DFT results

| formula | space group | functional | area-averaged γ of the equilibrium crystal shape (ECS) [J/m^2] | largest {hkl} Wulff area fraction [%] | flatness of the Wulff polyhedron | elongation of the Wulff polyhedron | Wulff crystal sphericity | ΔEf (5 nm particle) [eV/atom] |
|---|---|---|---|---|---|---|---|---|
| V4IrC2 | Cmcm | r2SCAN | 2.444 | 50 | 1.01 | 1.05 | 0.90 | -0.304 |